At the r²SCAN level, an O atom (bonded to 1 Ga and 3 Zn at 1.94 to 2.15 Å) in non-crystalline Ga-Zn oxide of metal composition Ga:Zn = 1:1 (defect-free quenched configuration #8) (remark: such values missed their lab check; a learned potential made the glass) shows a ¹⁷O C_Q of 2.42 MHz and a quadrupole asymmetry parameter η of 0.65. At the HSE06 on r²SCAN geometries level, an O atom (bonded to 1 In, 1 Ga and 1 Zn; 2.72 Å from the defect) at an O vacancy holding one H (charge +1; as H on metal; the missing O was bonded to 1 In and 2 Ga; nearest metals Ga at 2.0 Å, In at 2.1 Å, Ga at 2.2 Å, Ga at 3.1 Å and In at 3.6 Å) in a-InGaZnO (In:Ga:Zn = 1:4:1) (remark: such values missed their lab check; a learned potential made the glass) shows a ¹⁷O C_Q of 6.00 MHz. At the LAK on r²SCAN geometries level, an O atom (bonded to 2 In and 1 Ga; 2.56 Å from the defect) at an O vacancy with one H 3.4 Å away (charge -1; as H on metal; the missing O was bonded to 3 In and 1 Ga; the metals nearest to the vacant site are In at 1.5 Å, In at 2.0 Å, Ga at 2.2 Å, In at 3.3 Å and Ga at 3.6 Å) in amorphous In-Ga oxide (In:Ga = 1:1) (remark: such values missed their lab check; a learned potential made the glass; metals trap two of the electrons, and in HSE06 such forms are almost never as stable as charge +1) shows a ¹⁷O C_Q of -2.85 MHz. At the HSE06 on r²SCAN geometries level, an O atom (bonded to 3 In and 1 Ga at 2.08 to 2.22 Å) in amorphous In-Ga-Zn oxide (In:Ga:Zn = 2:3:1) (defect-free, quenched sample 7) (remark: such values missed their lab check; a learned potential made the glass) shows a ¹⁷O C_Q of -1.95 MHz. At the LAK on r²SCAN geometries level, an O atom (bonded to 3 Ga; 3.24 Å from the defect) at interstitial H (charge -1; as a hydroxyl; nearest metals Ga at 2.3 Å, Ga at 2.5 Å, Ga at 2.6 Å, Zn at 2.7 Å and Ga at 2.9 Å) in amorphous Ga-Zn oxide (Ga:Zn = 5:1) (remark: such values missed their lab check; a learned potential made the glass; metals trap two of the electrons) shows a ¹⁷O C_Q of 4.16 MHz. At the r²SCAN level, an O atom (bonded to 2 In and 2 Ga at 1.95 to 2.37 Å) in non-crystalline In-Ga oxide of metal composition In:Ga = 2:1 (defect-free quenched configuration #4) (remark: such values missed their lab check; a learned potential made the glass) shows a ¹⁷O C_Q of -2.24 MHz and a quadrupole asymmetry parameter η of 0.36. According to r²SCAN, an O atom (bonded to 1 In, 1 Ga and 1 Zn; 3.75 Å from the defect) at interstitial H (charge -1; as a hydroxyl; nearest metals Zn at 2.5 Å, Zn at 2.6 Å, In at 2.7 Å, In at 2.8 Å and In at 3.1 Å) in a-InGaZnO (In:Ga:Zn = 1:3:6) (remark: such values missed their lab check; a learned potential made the glass; metals trap two of the electrons, and in HSE06 such forms are almost never as stable as charge +1) has a ¹⁷O C_Q of 5.04 MHz and a quadrupole asymmetry parameter η of 0.59. At the HSE06 on r²SCAN geometries level, an O atom (bonded to 1 In and 2 Ga; 2.44 Å from the defect) at interstitial H (charge -1; as H on metal; nearest metals Ga at 1.5 Å, Ga at 2.6 Å, Ga at 2.7 Å, In at 2.8 Å and Ga at 3.1 Å) in amorphous In-Ga oxide (In:Ga = 1:5) (remark: such values missed their lab check; a learned potential made the glass; usually not the lowest form at this charge; includes a lasting rearrangement of the glass) shows a ¹⁷O C_Q of 5.55 MHz. At the r²SCAN level, an O atom (bonded to 4 Zn at 1.91 to 1.99 Å) in amorphous In-Zn oxide (In:Zn = 1:3) (defect-free, quenched sample 7) (remark: such values missed their lab check; a learned potential made the glass) shows a ¹⁷O C_Q of 2.98 MHz and a quadrupole asymmetry parameter η of 0.51. According to HSE06 on r²SCAN geometries, an O atom (of a hydroxyl; neighbours Ga at 1.86 Å (which has 4 O), In at 2.19 Å (6 O); H at 0.995 Å; 1.0 Å from the defect) at interstitial H (charge +1; as a hydroxyl; nearest metals Ga at 2.5 Å, In at 2.7 Å, Zn at 2.8 Å, Ga at 3.1 Å and In at 3.1 Å) in amorphous In-Ga-Zn oxide (In:Ga:Zn = 3:2:1) (remark: such values missed their lab check; a learned potential made the glass; includes a lasting rearrangement of the glass; the sign means little, as η is near 1) has a ¹⁷O C_Q of 6.05 MHz and a quadrupole asymmetry parameter η of 0.80. According to r²SCAN, an O atom (bonded to 4 In; 2.42 Å from the defect) at an O vacancy (charge +2; the missing O was bonded to 4 In; nearest metals In at 2.2 Å, In at 2.4 Å, In at 2.7 Å, In at 2.7 Å and In at 3.3 Å) in non-crystalline In-Ga oxide of metal composition In:Ga = 3:1 (remark: such values missed their lab check; a learned potential made the glass; includes a lasting rearrangement of the glass) has a ¹⁷O C_Q of -1.83 MHz and a quadrupole asymmetry parameter η of 0.86. At the HSE06 on r²SCAN geometries level, an O atom (bonded to 1 Ga and 2 Zn at 1.86 to 2.06 Å) in non-crystalline Ga-Zn oxide of metal composition Ga:Zn = 2:1 (defect-free quenched configuration #7) (remark: such values missed their lab check; a learned potential made the glass) shows a ¹⁷O C_Q of 3.84 MHz. At the r²SCAN level, an O atom (bonded to 1 In and 3 Zn at 1.95 to 2.20 Å) in amorphous In-Ga-Zn oxide (In:Ga:Zn = 2:1:2) (defect-free, quenched sample 7) (remark: such values missed their lab check; a learned potential made the glass; the sign means little, as η is near 1) shows a ¹⁷O C_Q of -2.56 MHz and a quadrupole asymmetry parameter η of 0.99. At the HSE06 on r²SCAN geometries level, an O atom (bonded to 3 In and 1 Zn; 3.93 Å from the defect) at interstitial H (charge +1; as a hydroxyl; nearest metals In at 2.6 Å, In at 2.6 Å, In at 2.6 Å, In at 2.7 Å and Zn at 2.8 Å) in amorphous In-Zn oxide (In:Zn = 2:1) (remark: such values missed their lab check; a learned potential made the glass; includes a lasting rearrangement of the glass) shows a ¹⁷O C_Q of 4.27 MHz. At the r²SCAN level, an O atom (bonded to 4 In at 2.12 to 2.26 Å) in amorphous In-Ga-Zn oxide (In:Ga:Zn = 5:1:3) (defect-free, quenched sample 5) (remark: such values missed their lab check; a learned potential made the glass) shows a ¹⁷O C_Q of -1.57 MHz and a quadrupole asymmetry parameter η of 0.59. According to r²SCAN, an O atom (bonded to 2 In and 2 Zn at 2.02 to 2.08 Å) in amorphous In-Zn oxide (In:Zn = 1:2) (defect-free, quenched sample 6) (remark: such values missed their lab check; a learned potential made the glass) has a ¹⁷O C_Q of 2.45 MHz and a quadrupole asymmetry parameter η of 0.43. According to HSE06 on r²SCAN geometries, an O atom (bonded to 1 Ga and 2 Zn; to 1 Ga and 3 Zn without the defect; 2.63 Å from the defect) at an O vacancy holding two H (charge +2; as one H on metal and a hydroxyl; the missing O was bonded to 1 Ga and 3 Zn; nearest metals Zn at 1.8 Å, Zn at 1.9 Å, Ga at 2.2 Å, Zn at 2.9 Å and Ga at 3.3 Å) in a-InGaZnO (In:Ga:Zn = 1:3:2) (remark: such values missed their lab check; a learned potential made the glass) has a ¹⁷O C_Q of 4.91 MHz. According to LAK on r²SCAN geometries, an O atom (bonded to 4 In; 3.31 Å from the defect) at interstitial H (charge -1; as a hydroxyl; nearest metals In at 2.5 Å, In at 2.6 Å, In at 2.6 Å, In at 2.7 Å and In at 3.0 Å) in amorphous In2O3 (remark: such values missed their lab check; a learned potential made the glass; it may ionize in a larger cell; metals trap two of the electrons, and in HSE06 such forms are almost never as stable as charge +1; includes a lasting rearrangement of the glass) has a ¹⁷O C_Q of 2.79 MHz. At the HSE06 on r²SCAN geometries level, an O atom (bonded to 3 Ga; 3.09 Å from the defect) at an O vacancy (charge +2; the missing O was bonded to 4 Ga; nearest metals Ga at 2.1 Å, Ga at 2.1 Å, Ga at 2.3 Å, Ga at 2.4 Å and Ga at 3.1 Å) in a-Ga2O3 (remark: such values missed their lab check; a learned potential made the glass) shows a ¹⁷O C_Q of 7.06 MHz. According to r²SCAN, an O atom (bonded to 2 In and 1 Zn; 3.49 Å from the defect) at an O vacancy with one H 3.4 Å away (charge -1; as H on metal; the missing O was bonded to 2 Ga and 2 Zn; the metals nearest to the vacant site are Zn at 1.3 Å, Zn at 1.6 Å, Ga at 2.3 Å, In at 2.8 Å and Ga at 3.2 Å) in amorphous InGaZnO4 quenched at 3 K/ps (remark: such values missed their lab check; a learned potential made the glass; it may ionize in a larger cell; metals trap two of the electrons, and in HSE06 such forms are almost never as stable as charge +1) has a ¹⁷O C_Q of 6.33 MHz and a quadrupole asymmetry parameter η of 0.43. According to LAK on r²SCAN geometries, an O atom (bonded to 4 Zn; 3.32 Å from the defect) at interstitial H (charge +1; as a hydroxyl; nearest metals Zn at 2.4 Å, Zn at 2.6 Å, Zn at 3.1 Å, Ga at 3.1 Å and Zn at 3.1 Å) in amorphous Ga-Zn oxide (Ga:Zn = 1:5) (remark: such values missed their lab check; a learned potential made the glass) has a ¹⁷O C_Q of 2.90 MHz. At the LAK on r²SCAN geometries level, an O atom (bonded to 2 In and 1 Ga; 3.61 Å from the defect) at interstitial H (charge -1; as a hydroxyl; nearest metals Ga at 2.5 Å, Ga at 2.6 Å, In at 2.8 Å, In at 3.0 Å and In at 3.1 Å) in non-crystalline In-Ga oxide of metal composition In:Ga = 1:2 (remark: such values missed their lab check; a learned potential made the glass; metals trap two of the electrons, and in HSE06 such forms are almost never as stable as charge +1; includes a lasting rearrangement of the glass) shows a ¹⁷O C_Q of 5.75 MHz. At the HSE06 on r²SCAN geometries level, an O atom (bonded to 2 Ga and 1 Zn at 1.83 to 1.92 Å) in non-crystalline Ga-Zn oxide of metal composition Ga:Zn = 1:2 (defect-free quenched configuration #3) (remark: such values missed their lab check; a learned potential made the glass) shows a ¹⁷O C_Q of 4.40 MHz. At the r²SCAN level, an O atom (bonded to 2 In, 1 Ga and 1 Zn; 3.54 Å from the defect) at interstitial H (charge -1; as H on metal; nearest metals Zn at 1.7 Å, In at 1.9 Å, Zn at 2.9 Å, Zn at 3.4 Å and Ga at 3.5 Å) in amorphous In-Ga-Zn oxide (In:Ga:Zn = 2:1:3) (remark: such values missed their lab check; a learned potential made the glass; usually not the lowest form at this charge; includes a lasting rearrangement of the glass) shows a ¹⁷O C_Q of -1.58 MHz and a quadrupole asymmetry parameter η of 0.24.